a thermal average over PBEsol's bands (fitted to HSE06's) run on chalcopyrite CdGeP2 in I-42d, carriers: electrons finished: electron conductivity mass m*c from the HSE06 band structure = 0.122 m₀
a thermal average over PBEsol's bands (fitted to HSE06's) run on Sr2PbO4-type Cd2O4Sn, carriers: electrons finished: electron conductivity mass m*c from the HSE06 band structure = 0.210 m₀
a thermal average over PBEsol's bands (fitted to HSE06's) run on orthorhombic GaNdO3 finished: electron conductivity mass m*c from the HSE06 band structure = 0.461 m₀
a thermal average over PBEsol's bands (fitted to HSE06's) run on Al5As3SSe2 in Pmm2, carriers: both finished: electron conductivity mass m*c from the HSE06 band structure = 0.402 m₀
a thermal average over PBEsol's bands (fitted to HSE06's, with spin-orbit coupling) run on calcium tin telluride (Ca3SnTe4) in P4/mmm finished: electron conductivity mass m*c from the HSE06 band structure = 0.138 m₀, hole conductivity effective mass (HSE06 bands) = 0.098 m₀
a thermal average over PBEsol's bands (fitted to HSE06's) run on zinc-blende AlAs in F-43m finished: electron conductivity mass m*c from the HSE06 band structure = 0.326 m₀
a thermal average over PBEsol's bands (fitted to HSE06's, with spin-orbit coupling) run on BaCdOTe in P63mc finished: electron conductivity mass m*c from the HSE06 band structure = 0.233 m₀, hole conductivity effective mass (HSE06 bands) = 0.426 m₀
a thermal average over PBEsol's bands (fitted to HSE06's, with spin-orbit coupling) run on AgMg2InTe4 in I-42m finished: electron conductivity mass m*c from the HSE06 band structure = 0.172 m₀
a thermal average over PBEsol's bands (fitted to HSE06's, with spin-orbit coupling) run on Rb2Ag2SnTe4 in Fmm2 finished: electron conductivity mass m*c from the HSE06 band structure = 0.431 m₀, hole conductivity effective mass (HSE06 bands) = 0.664 m₀
a thermal average over PBEsol's bands (fitted to HSE06's) run on Rb5ErO4 in Pmmn finished: electron conductivity mass m*c from the HSE06 band structure = 0.469 m₀
a thermal average over PBEsol's bands (fitted to HSE06's) run on chalcopyrite CdSiAs2 in I-42d finished: electron conductivity mass m*c from the HSE06 band structure = 0.092 m₀
a thermal average over PBEsol's bands (fitted to HSE06's) run on potassium palladium oxide (K2PdO2) in Immm finished: electron conductivity mass m*c from the HSE06 band structure = 2.742 m₀
a thermal average over PBEsol's bands (fitted to HSE06's) run on O3SeZn4 in I-42m finished: electron conductivity mass m*c from the HSE06 band structure = 0.195 m₀
a thermal average over PBEsol's bands (fitted to HSE06's) run on copper zinc aluminum telluride (CuZn2AlTe4) in I-42m finished: electron conductivity mass m*c from the HSE06 band structure = 0.143 m₀
a thermal average over PBEsol's bands (fitted to HSE06's, with spin-orbit coupling) run on cadmium zinc telluride (CdZnTe2) in I-42d, carriers: electrons finished: electron conductivity mass m*c from the HSE06 band structure = 0.111 m₀
a thermal average over PBEsol's bands (fitted to HSE06's) run on strontium calcium oxide (Sr3CaO4) in Pm-3m finished: electron conductivity mass m*c from the HSE06 band structure = 0.560 m₀
a thermal average over PBEsol's bands (fitted to HSE06's) run on Ge2O6Sn in P42/mnm, carriers: electrons finished: electron conductivity mass m*c from the HSE06 band structure = 0.258 m₀
a thermal average over PBEsol's bands (fitted to HSE06's, with spin-orbit coupling) run on silver tungsten sulfide (Ag2WS4) in I-42m finished: electron conductivity mass m*c from the HSE06 band structure = 0.660 m₀
a thermal average over PBEsol's bands (fitted to HSE06's, with spin-orbit coupling) run on strontium gold oxide (SrAuO2) in C2/m finished: electron conductivity mass m*c from the HSE06 band structure = 0.579 m₀
a thermal average over PBEsol's bands (fitted to HSE06's) run on tin selenide (SnSe2) in R-3m finished: electron conductivity mass m*c from the HSE06 band structure = 0.333 m₀
a thermal average over PBEsol's bands (fitted to HSE06's) run on CaLi2O4Si in I-42m finished: electron conductivity mass m*c from the HSE06 band structure = 0.508 m₀
a thermal average over PBEsol's bands (fitted to HSE06's, with spin-orbit coupling) run on Cu2S2SiTe2Zn in C2 finished: electron conductivity mass m*c from the HSE06 band structure = 0.206 m₀
a thermal average over PBEsol's bands (fitted to HSE06's) run on Na3SbO4 in P2/c finished: electron conductivity mass m*c from the HSE06 band structure = 0.413 m₀
a thermal average over PBEsol's bands (fitted to HSE06's) run on ZrCuSiAs-type LaZnAsO in P4/nmm finished: electron conductivity mass m*c from the HSE06 band structure = 0.253 m₀